MgLu2 (space group #194), same cell size and shape as Lu2In by optB88-vdW → density of electronic states g(E) within roughly 0.2 eV on either side of the Fermi level 1.198 states/eV per atom
RhMn2Ge (space group #123) by HSE03 → magnetization M 2.07 μB/atom
RhIn2 (space group Fm-3m) by PBEsol → bulk modulus B 108 GPa
Ba2SrSeO6 (space group Fm-3m), on the lattice of Ba2CaSeO6 by evGW0@PBEsol → theoretical bandgap 5.77 eV
ZrBi2CaO6 (space group #148) by r²SCAN → formation energy from the elements -2.37 eV/atom
ZnLa2BaSe5 (space group #140) by PET-MAD-S 1.6 (machine-learned potential) → volume per atom 27.4 Å³ per atom
K2S (space group #136) by DD-r²SCANH → theoretical direct gap Eg,dir 3.652 eV
Cu4SnTe4 (space group I-42m) by BEEF-vdW → density of electronic states g(E) within roughly 0.2 eV on either side of the Fermi level 0.479 states/eV per atom
Au3GaAlSb5 (space group R3m), on the lattice of In3GaAlSb5 by r²SCAN → frequency of the lowest Γ-point optical mode (negative values denote imaginary frequencies) 15.10 1/cm
MgHgTe2 (space group Amm2) by PBEsol → direction-averaged hole mass mh (harmonic mean) 0.191 m_e, G_VRH 9.29 GPa, Young's modulus (Voigt–Reuss–Hill average) 24.19 GPa, largest normal-mode wavenumber at the simulation cell's Brillouin-zone center 261.9 1/cm, Voigt-Reuss-Hill Poisson ratio ν_VRH 0.302, polycrystalline longitudinal elastic wave velocity vl 2.338 km/s
Ga6InP7 (space group #160), (0001) in-plane biaxial strain of +2% by DSH+SOC → theoretical bandgap 1.88 eV
Ba3Br2Cl4 (space group #38) by optB88-vdW → formation energy from the elements -2.79 eV/atom
NbTiPb2O6 (space group #123), +2% (001) biaxial strain, out-of-plane dimension fixed by PBEsol → frequency of the lowest Γ-point optical mode (negative values denote imaginary frequencies) -56.81 1/cm
B4N2AsP (space group Pm) by MACE-MPA-0 (machine-learned potential) (remark: doubtful: the cell and its end members may not have kept one structure) → mixing enthalpy with respect to Pmn21 B2NP and Pmn21 B2NAs 2.587 meV atom⁻¹
omega-phase Nb by r²SCAN → lattice constant a 4.885 Å, lattice parameter c 2.666 Å, ρ_calc 8.401 g/cc, average nearest-neighbour interatomic distance 2.666 Å [expt.: Nb (Im-3m): density = 8.57 g/cm³ (at STP)]
NiRu2Sc3 (space group #65) by r²SCAN → electron-phonon coupling constant λ 0.156, conduction-electron mean free path at 300 K 19.18 nm
Sc4GaN5 (space group Immm) by HSE06 (remark: without LO-TO splitting) → ω_max(Γ) 691 1/cm
RaSr2Se3 (space group P-3m1) by r²SCAN → εs 11.2
In2KCsO2 (space group #8), strained +2.4% in shear between [001] and [010] by PET-OMat-S (machine-learned potential) (remark: without LO-TO splitting) → ω_max(Γ) 362 1/cm
SrCaBiSbO6 (space group R3) by QSGW → theoretical bandgap 4.65 eV
TlRb3Cl4 (space group #139), (100) in-plane biaxial strain of +1.5% by r²SCAN → volume per atom 36.3 Å³ per atom
BiSn2SbS5 (space group #160) by vdW-DF-cx (remark: doubtful: it includes the strain energy of another functional's geometry) → formation energy from the elements -0.43 eV/atom
TiSc4O8 (space group #12) by r²SCAN → theoretical direct gap Eg,dir 3.380 eV
ZnRhNiTa (space group #119) by r²SCAN → density of electronic states g(E) within roughly 0.2 eV on either side of the Fermi level 0.494 states/eV per atom, mean Fermi speed 1.709 10⁵ m/s, intraband plasma frequency ωp (E ∥ c) 1.273 eV, ρλ figure of merit for c-axis transport 129.5 10⁻¹⁶ Ω m²